Zr2(BO4)(PO4) (I-4); r2SCAN; volume per atom: 9.2 Å3/atom
rhombohedral lithium scandate (R-3m, No. 166); r2SCAN; ΔE_f: -3.20 eV per atom
cubic FrRbKAs (F-43m, No. 216); r2SCAN; shear modulus: 7 GPa; Young's modulus of elasticity: 18 GPa
trigonal Zn3InBi3 (P3, No. 143); r²SCAN+rVV10; calculated density: 8.38 g/cm^3; E_compound − E_competing phases: 21 meV per atom; atomization energy per atom: 2.18 eV per atom; electronic DOS g(E_F): 0.19 per eV per atom
monoclinic RuPd3P5 (C2/c, No. 15); r²SCAN+rVV10; calculated density: 6.76 g/cm^3; E_compound − E_competing phases: 172 meV per atom; atomization energy per atom: 4.59 eV per atom; electronic DOS g(E_F): 0.27 per eV per atom
triclinic Ca3TiOS4 (P1, No. 1); r2SCAN; net magnetic moment μ: 0.00 Bohr magnetons per atom
MgB2C6 (F222); r2SCAN; ΔE_f: -0.06 eV per atom
orthorhombic chromium(II) orthosilicate (Fddd, No. 70); r2SCAN (remark: not an altermagnet); maximum spin polarization of the current over all directions: 0.00 %; largest altermagnetic splitting between spin-up and spin-down bands: 0.00 eV; average altermagnetic (AM) splitting of opposite-spin bands: 0.000 eV